Computed values

## a Si vacancy with added H near the interface of HfSiO4 on Si(001), 3.1 Å into the Si from interface 1, the upper (001) face of Si against HfSiO4
HSE06 results
remark: one site in one model; one charge is only metastable; the defect moves or rebonds away from this site; its rebonding leaves an atom further out short of a bond; its depth differs with its charge; this method missed its lab check
defect level (+3/+2) above E_V of silicon: -0.25 eV
defect level (+3/+1) above E_V of silicon: -0.30 eV
defect level (+2/+1) above E_V of silicon: -0.34 eV

## interstitial Si near the interface of Si4O5N2 on Si(001), 1.2 Å into the Si from interface 1, bonded to 1 N + 1 O + 1 Si at charge +2, bonded to 1 N + 3 Si at charge 0
HISS results
remark: one site in one model; the same calculation in HSE06 missed its lab check
defect level (+2/0) above E_V of silicon: 0.61 eV

## H_i near the interfaces of ZrO₂ with a SiO₂ interlayer on Si(001), 2.7 Å into the amorphous SiO2 from interface 3, the second interface of SiO2 with ZrO2, bonded to 1 O at charge +1, bonded to 1 Si at charge -1
r2SCAN results
remark: one site in one model; not converged with the cell's size; the same calculation in HSE06 missed its lab check
defect level (+1/-1) above E_V of silicon: 0.16 eV

## interstitial H near the interface of SiO2 on Si(110), 3.0 Å into the amorphous SiO2 from interface 2, bonded to 1 O at charge +1, bonded to 1 Si at charge -1
HISS results
remark: one site in one model; one charge is only metastable; its rebonding leaves an atom further out short of a bond; the H stays a proton, with its electrons on the stack's own atoms; the same calculation in HSE06 missed its lab check
defect level (+1/0) above E_V of silicon: 1.71 eV

## interstitial H near the interface of Si3N4 on Si(111), 0.6 Å into the amorphous Si3N4 from interface 1, bonded to 1 N at charge +1, bonded to 1 Si at charge -1
HISS results
remark: one site in one model; one charge is only metastable; its rebonding leaves an atom further out short of a bond; the same calculation in HSE06 missed its lab check
defect level (+1/0) above E_V of silicon: 1.82 eV

## complex of one oxygen vacancy and 2 hydrogen atoms near the interface of HfO₂ on Si(001), 6.5 Å into the amorphous HfO2 from interface 1, the upper (001) face of Si against HfO2
HSE06 results
remark: one site in one model; this method missed its lab check
defect level (+2/0) above E_V of silicon: 0.97 eV